| Compound | Case | Functional | Remark | Energy barrier to polarisation reversal, ΔEb [meV per formula unit] | Reaction energy of polarization switching, E_final − E_initial, without dopant rearrangement [meV per formula unit] | Spontaneous polarisation along c, taken as half the switched charge [μC/cm2] |
|---|---|---|---|---|---|---|
| Ca and Si co-doped wurtzite GaN (16.7% and 16.7% of cation sites, respectively) | ε = 0% (biaxial), (0001) film, Ga32Ca8Si8N48 SQS supercell, collective wurtzite-to-wurtzite inversion via the layered-hexagonal geometry | r²SCAN+rVV10 | not checked against measurements | 507.4 | -2.0 | 127.4 |